α-alumina, Zn_Al-Ge_Al, charge -1, spin 1/2, about C3 symmetry, nucleus: Al with 6 O at 1.83 to 1.99 Å, 2.82 Å from the atom with the most spin, mean of 3 alike
functional: HSE06
remark: this charge is never the stable one
²⁷Al C_Q: 3.13 MHz
EFG asymmetry parameter η: 0.37
Voronoi spin population of the atom: -0.001 electrons
p-projected spin magnetization within the atom's PAW sphere: -0.001 electrons